Calculated properties

Calculations on HCOO adsorbed on Ru(0001) precovered with 11.8 O per nm² (1.02 nm² cell) with optB88-vdW//rev-vdW-DF2 (remark: the same calculation in rev-vdW-DF2 missed its lab check on clean surfaces) yield a formation energy (against H2O(g), CH4(g) and H2(g)) of 1.63 eV and a change in adsorption energy from the clean surface (positive if weaker) of 1.09 eV.

With r²SCAN, we obtain for interstitial O near the Si4O5N2/Si(001) interface (0.5 Å into the amorphous Si4O5N2 from interface 2, bonded to 2 Si at charge 0, Fermi level at the VBM of Si, against O2 molecules) (remark: one site in one model; the defect moves or rebonds away from this site; not checked against measurements) a formation energy (charge 0) of -4.06 eV.

With rev-vdW-DF2, we obtain for the CH2NCH adsorbate on the Ni/Si-terminated NiSi(111) facet (remark: this method missed its lab check) a formation energy (against CH4(g), NH3(g) and H2(g)) of 1.93 eV.

Calculations on SiFN(CH3)2 adsorbed on Si-terminated TaSi2(10-12) with optB88-vdW//rev-vdW-DF2 (remark: the same calculation in rev-vdW-DF2 missed its lab check) yield a formation energy (against CH4(g), NH3(g), SiH4(g), HF(g) and H2(g)) of -0.93 eV.

Calculations on the F_O defect in melt-quenched amorphous InGaZnO4 (quench rate: 270 K/ps) (O site, original bond lengths Ga–O 1.88 Å, In–O 2.18 Å, Ga–O 2.22 Å, In–O 2.30 Å, EF at the CBM, referenced to ½F2 and ½O2) with DD-PBE0 (remark: a learned potential made the glass; not checked against measurements; one site in one model; may include the glass's own relaxation) yield a formation energy (charge +1) of -0.10 eV.

Calculations on adsorbed SiI2OH on the Mo–Si-terminated t-MoSi2(110) surface (t = tetragonal) with RPBE//rev-vdW-DF2 (remark: the same calculation in rev-vdW-DF2 missed its lab check) yield a formation energy (against H2O(g), SiH4(g), HI(g) and H2(g)) of -3.26 eV.

With HSE06 (relaxed in HSE06), we obtain for nitrogen substituting for oxygen in amorphous indium gallium zinc oxide (In:Ga:Zn = 1:3:2) (O site, originally CN = 3 with r(O–Ga) = 1.82, 1.88 Å and r(O–Zn) = 1.94 Å, EC − EF = 0, w.r.t. ½N2 and ½O2) (remark: a learned potential made the glass; not checked against measurements, and a related check on crystals missed; one site in one model) a formation energy (charge +1) of 5.98 eV, a formation energy (charge 0) of 4.65 eV and a formation energy (charge -1) of 3.56 eV.

Calculations on interstitial fluorine in amorphous indium gallium zinc oxide (In:Ga:Zn = 2:1:2) (site where it relaxes to a fluoride ion in the -1 charge state, F coordinated to Zn (1.97 Å) and In (2.32 Å), Fermi level at the CBM, relative to ½F2) with r²SCAN (remark: a learned potential made the glass; not checked against measurements; one site in one model) yield a formation energy (charge -1) of -3.02 eV.

Calculations on Al(CH3)2Cp adsorbed on Al/Ni-terminated NiAl(110) with RPBE//rev-vdW-DF2 (remark: the same calculation in rev-vdW-DF2 missed its lab check) yield a formation energy (against Al(CH3)2Cp(g)) of 0.47 eV and a formation energy (against Al(s), CH4(g) and H2(g)) of 8.29 eV.

Calculations on interstitial fluorine in amorphous indium gallium zinc oxide (In:Ga:Zn = 2:1:1) (at a site where it rests at charge -1 as a fluoride ion, with F bonded to Ga at 2.10 Å, In at 2.22 Å, Zn at 2.26 Å, Fermi level at the conduction band minimum, against ½F2) with HISS (remark: a learned potential made the glass; not checked against measurements; one site in one model) yield a formation energy (charge -1) of -3.90 eV.

With r2SCAN+rVV10//rev-vdW-DF2, we obtain for Al(CH3)Cp adsorbed on Al-terminated Al3Ta(110) (remark: the same calculation in rev-vdW-DF2 missed its lab check) a formation energy (against Al(s), CH4(g) and H2(g)) of 6.15 eV.

With r²SCAN, we obtain for interstitial chlorine in amorphous indium gallium zinc oxide (In:Ga:Zn = 3:1:1) (for EF at the CB minimum and ½Cl2 as the reservoir, at the position where Cl settles at charge -1 as chloride, with bond distances to In of 2.67, 2.85 and 2.90 Å) (remark: a learned potential made the glass; not checked against measurements; one site in one model) a formation energy (charge -1) of -0.54 eV.